DFT results

Q: What does DFT-HSE06 give for the monoclinic Al3Pd7(110) surface (space group C2/m) (3.9-Å-thick slab)?
A: The calculated VBM–CBM gap is 0.0 eV.

Task: estimate the DFT-r2SCAN result for the (001) surface of Mg2GaAl2 (space group P2/m) (20.7 Å film) (remark: doubtful).
Answer: calculated VBM–CBM gap 0.0 eV

Q: What does PET-OMAD-S (machine-learned potential) give for tetragonal Al2AuLaPt (space group P4/nmm)?
A: The bulk modulus K is 104 GPa.

Q: What does r2SCAN+D3(BJ) give for Sn substituting for V in NiV2Se6 (space group C2/m) (1 in 6)?
A: The substitution energy E_sub is 2.9 eV.